When an ordered monolayer of the carboxylic acid C9H18O2 (R-COOH → RCOO* + ½ H2, R = octyl) on clean Rh(111) (packing density 5.36 molecules/nm², 1 per supercell) is calculated with r2SCAN+rVV10 on rev-vdW-DF2 geometries (remark: not checked against measurements), the reaction energy per molecule relative to the uncoated surface and gas-phase molecules (negative = favorable) is -1.59 eV and the bare-substrate work function is 5.25 eV. We ran rev-vdW-DF2 on an ordered monolayer of the sulfonic acid C10H5F17O3S (R-SO3H → RSO3* + H*, R = 1H,1H,2H,2H-perfluorodecyl, H* on a surface anion) on unmodified ZrO₂(1̄11) in the monoclinic phase (packing density 2.25 molecules/nm², 1 per supercell) (remark: this kind of calculation missed its lab check) and found that its ML thickness (top atom of uncoated substrate to top atom of film, leaving out H) is 10.1 Å. When the C–Ti complex (Cᵢ–Ti_Si) in 4H-SiC (4H polytype, charge -1, spin 1/2, on the quasi-cubic site of Si, about Cs symmetry, nucleus: C with 1 C at 1.38 Å, 2 Si at 1.80 to 1.81 Å and 1 Ti at 2.08 Å, 1.38 Å from the atom with the most spin) is calculated with DD-PBE0 on HSE06 geometries, the isotropic HFCC for ¹³C is -14.7 MHz, the dipolar ¹³C hyperfine coupling constant T (A∥ = a_iso + 2T) is 7.90 MHz and the atomic spin population (Voronoi partitioning) is 0.069 electrons. We ran TASK on a polar-face SiO₂/4H-SiC structure with one C atom near the interface replaced by O (SiO₂/4H-SiC(0001̄) (C face) interface 2, site in the 4H-SiC 3.6 Å from the interface, 4 Si neighbours) (remark: one site in one model; a metastable level in HSE06; the same calculation in HSE06 missed its lab check) and found that its +2/+1 CTL referenced to the 4H-SiC VBM is 1.39 eV and its +1/0 CTL referenced to the 4H-SiC VBM is 0.47 eV. When a Zn atom (bonded to 4 O at 1.86 to 2.11 Å) in amorphous Ga-Zn mixed oxide with a molar Ga-to-Zn ratio of 1:1 (quenched, defect-free, sample ID 4) is calculated with r2SCAN with semicore states (remark: such values missed their lab check; a learned potential made the glass), the ⁶⁷Zn NMR quadrupolar coupling parameter C_Q is -33.3 MHz. When Ga on As's site near the interface of Al2O3 on In0.5Ga0.5As(110) (5.1 Å into the In0.5Ga0.5As from interface 1, the upper (110) face of In0.5Ga0.5As against Al2O3, at a site bonded to 2 Ga + 2 In) is calculated with HSE06 (remark: one site in one model; this method missed its lab check), the U_eff = E(q+1) + E(q−1) − 2E(q) at q = +1 is 0.17 eV, the U_eff = E(q+1) + E(q−1) − 2E(q) at q = 0 is 0.40 eV and the U_eff = E(q+1) + E(q−1) − 2E(q) at q = -1 is 0.28 eV. When an orthorhombic (Pca2_1) Hf₀.₅Zr₀.₅O₂(001) ferroelectric capacitor with Ti-terminated TiN(111) electrodes at zero bias (8 cation planes thick, ordered alloy, rock-salt TiN strained to fit the film, abrupt single-domain model, polarization counted from cubic fluorite, polarized from bottom to top, with one added H atom in the top electrode, one per 79 Å², neutral cell, planes counted from the interface that the polarization points away from) is calculated with r2SCAN+rVV10 (remark: not checked against measurements; the film became distorted at an interface), the out-of-plane polar displacement of cations relative to anions in cation layer 2 is 0.25 Å, the out-of-plane polar displacement of cations relative to anions in cation layer 3 is 0.26 Å, the out-of-plane polar displacement of cations relative to anions in cation layer 4 is 0.26 Å, the out-of-plane polar displacement of cations relative to anions in cation layer 5 is 0.26 Å, the out-of-plane polar displacement of cations relative to anions in cation layer 6 is 0.26 Å and the out-of-plane polar displacement of cations relative to anions in cation layer 7 is 0.18 Å. We ran LAK on r2SCAN geometries on an In atom (bonded to 5 O; to 6 O without the defect; 2.40 Å from the defect) at an O vacancy (charge 0; the missing O was bonded to 2 In and 1 Ga; nearest metals Ga at 1.7 Å, In at 1.9 Å, In at 2.4 Å, In at 3.0 Å and Ga at 3.1 Å) in amorphous In-Ga mixed oxide with a molar In-to-Ga ratio of 2:1 (remark: such values missed their lab check, which had only other elements; a learned potential made the glass) and found that its quadrupole coupling constant C_Q of ¹¹⁵In is -183 MHz.